{"compound": "dissociative (e,2e) ionization of gas-phase MoCl5(NH2) to NH2⁺ and neutral MoCl5", "method": "r2SCAN-D4//ωB97X-D3(BJ)", "remark": "not checked against measurements", "thermodynamic threshold (T = 0 K) [eV]": 12.64}
{"compound": "bond scission of adsorbed Al(C2H5)2 that gives Al(C2H5)* and C2H5* on the Al-terminated (110) surface of Al3Ta", "method": "r2SCAN+rVV10//rev-vdW-DF2", "remark": "this method puts whole depositions too far uphill", "ΔE_rxn (species adsorbed separately) [eV]": 0.29}